Calculated properties

With r2SCAN-D4/SMD//B3LYP-D4, we obtain for the aqueous Si–Ge oxidation reaction between H2O2 and the SiH2(OH)–Ge(SiH3)3 molecular cluster model of SiGe (multistep oxidation in 1 M etchant with 3 extra explicit solvent waters) (remark: this method missed its lab check; ωB97M-V's barriers for Ge and SiGe are far above those from measured etch rates) a Gibbs energy barrier at 25 °C (largest rise from the reactants or any minimum reached first) of 59.2 kJ/mol and a log10 of the Eyring rate per bond in s⁻¹ (25 °C, 1 mol/L of etchant) of 2.4.
Calculations on CH3CCH3 adsorbed on Al-terminated γ-TiAl(110) with rev-vdW-DF2 (remark: this method missed its lab check) yield a formation energy (against CH4(g) and H2(g)) of 2.52 eV.
Calculations on CHCN(ads) → CH(ads) + CN(ads) on mixed-terminated (N/Ti) TiN(100) with harmonic transition-state theory on optB88-vdW//rev-vdW-DF2 (remark: the same calculation in rev-vdW-DF2 missed its lab check on barriers) yield a log10 of the forward rate constant in s⁻¹ (200 °C) of -9.8, a log10 of the forward rate constant in s⁻¹ (300 °C) of -5.7, a log10 of the forward rate constant in s⁻¹ (400 °C) of -2.9 and a log10 of the backward rate constant in s⁻¹ (300 °C, per site at unit coverages) of 4.0.
Calculations on the reaction O-H* + HfCp2Me2 → O-Hf(C5H5)2Me* + CH4 (HfCp2Me2 = bis(cyclopentadienyl)dimethylhafnium) at a full inhibitor layer of trimethoxy(propyl)silane (bound by Si(nPr)(OMe)3 + H* → SiC5H13O2* + CH4O; 2.8 per nm²) on a-SiO2 (4.1 OH/nm²) (supercell area 1.45 nm², p_gas = 10 Pa) with transition-state theory on rev-vdW-DF2//r2SCAN+rVV10 (remark: not checked against measurements; from a constrained structure, not a true saddle; one patch of a glass that a learned potential made; the slab has a lower form; with estimated vibrations) yield a log10 of the rate constant of the reaction from the adsorbed state in s⁻¹ (250 °C) of -35.0.
With r2SCAN+rVV10, we obtain for one Ti atom on free-standing graphene with a six-atom hole (one ring) whose 6 rim atoms each carry one H (remark: this method missed its lab check) an energy relative to the free atom (at the transition state for passing through) of -0.64 eV, an energy relative to bulk Ti (at the transition state for passing through) of 4.24 eV and an energy relative to an adatom on the pristine sheet (at the transition state for passing through) of 0.86 eV.
Calculations on Ru(EtCp) adsorbed on Ru(0001) with optB88-vdW//rev-vdW-DF2 (remark: the same calculation in rev-vdW-DF2 missed its lab check) yield a formation energy (against Ru(s), CH4(g) and H2(g)) of 5.78 eV.
Calculations on CH3Cl(ads) on W(110) with r2SCAN+rVV10//rev-vdW-DF2 (remark: the same calculation in rev-vdW-DF2 missed its lab check) yield an adsorption energy (negative if bound) of -0.77 eV and a formation energy (against CH4(g), HCl(g) and H2(g)) of 0.17 eV.
Calculations on a Zn atom (bonded to 4 O; to 5 O without the defect; 1.88 Å from the defect) at an O vacancy (charge 0; the missing O was bonded to 2 In and 2 Zn; nearest metals Zn at 1.5 Å, Zn at 1.9 Å, In at 1.9 Å, In at 2.4 Å and Ga at 3.5 Å) in amorphous InGaZnO4 quenched at 270 K/ps with LAK on r2SCAN geometries (remark: such values missed their lab check; a learned potential made the glass) yield a quadrupole coupling C_Q of ⁶⁷Zn of 19.4 MHz.
Calculations on NaTaO3 perovskite ((001) film at -3% biaxial strain, space group Pna21, pseudocubic axes a ≤ b) with DFT (PBEsol) (remark: the same calculation in r2SCAN+rVV10 missed its lab check; the cell is polar, so this may be a frozen ferroelectric's response; r2SCAN+rVV10 missed a lab check of how strain shifts anatase's soft mode; the soft mode is very sensitive to the pseudopotentials) yield a soft-mode frequency along a of 102 cm-1, a soft-mode frequency along b of 102 cm-1, a soft-mode frequency along c of 74 cm-1, a soft-mode share of the ionic permittivity along a of 0.26, a soft-mode share of the ionic permittivity along b of 0.26 and a soft-mode share of the ionic permittivity along c of 0.24.
Calculations on the gas-phase reaction HCl + Si(O)(OSiH3)2 → SiCl(OH)(OSiH3)2 (second reactant: a molecular model of a silanone, which is an Si=O; surface modeled: silica) with CCSD(T)//ωB97X-D3(BJ) (remark: not checked against measurements) yield a reaction enthalpy at 298 K of -281.3 kJ/mol.
Calculations on the reaction OH* + H2 → H* + H2O on Cu2O(100) with 5.6 bridging OH per 100 Å² (model for the native oxide on copper) (supercell area 1.43 nm², p_gas = 10 Pa) with transition-state theory on r2SCAN+rVV10 (remark: this method missed its lab check on barriers) yield a Arrhenius activation energy of the reaction from the adsorbed state (250 °C) of 1.00 eV, a log10 of the prefactor of the reaction from the adsorbed state in s⁻¹ (250 °C) of 10.5, a log10 of the rate constant of the reaction from the adsorbed state in s⁻¹ (250 °C) of 0.9, a log10 of the reverse rate constant in s⁻¹ (250 °C) of 10.1 and a log10 of the reaction probability per collision (250 °C) of -11.4.
Calculations on the V_O–N_O complex in ferroelectric orthorhombic HfO2 (charge 0, spin 1/2, on the O site with 3 Hf at a mean 2.10 Å and the O site with 4 Hf at a mean 2.18 Å, about C1 symmetry, nucleus: O with 3 Hf at 2.06 to 2.15 Å, 2.1 Å from the atom with the most spin) with PBEsol on HSE06 geometries (remark: the electron may be partly the host's own) yield an isotropic ¹⁷O hyperfine coupling a of -9.95 MHz, an axial ¹⁷O hyperfine coupling b (A∥ = a + 2b) of -2.82 MHz, a quadrupole coupling eQVzz/h of ¹⁷O of 0.96 MHz and a net spin on the atom (in its Voronoi cell) of 0.044 electrons.
Calculations on near-interfacial V_O in an amorphous HfO2/InGaZnO4 bilayer, both layers amorphous (0.5 Å into the amorphous InGaZnO4 from interface 2, total charge 0, reaction: the O vacancy + H2 → 2 H on its cations) with HSE06 hybrid DFT (remark: one path at one site in one model; the H2 is bound to the site; the reactants have a lower arrangement; not checked against measurements) yield an energy of the initial state relative to the neutral site alone and H2 in the gas of 1.29 eV.
Calculations on Sn(NEtMe)4 adsorbed on hydroxylated α-Al2O3(0001), with 15.3 bridging OH per nm² (adsorbed as the whole molecule, 0.73 per square nanometre) with r2SCAN+rVV10 yield a shortest hydrogen bond (O-H···N, from the surface's H to the acceptor) of 2.31 Å, a largest change in Sn-N bond length on adsorption of 0.028 Å and a largest change in C-N bond length on adsorption of 0.016 Å.
With r2SCAN+rVV10//rev-vdW-DF2, we obtain for adsorbed layer of Cl atoms on Al-terminated Al3Ta(110) (slab cell with a surface area of 1.4 nm²) (remark: not checked against measurements; lies above a mixture of thinner and denser layers in rev-vdW-DF2) a mean formation energy per adsorbate (5.7 per nm², against Cl2(g)) of -2.38 eV.
With rev-vdW-DF2, we obtain for the sublimation Al2(C6H12NO)2(Me)4(s) → Al2(C6H12NO)2(Me)4(g) (C6H12NO has SMILES CC([O-])=NC(C)(C)C) (molecular crystal, space group C2) (remark: this method missed its lab check on differences between like compounds; probably too high, as the crystal has no thermal expansion or disorder) a sublimation entropy at 298 K and 1 bar of 270 J/(mol K).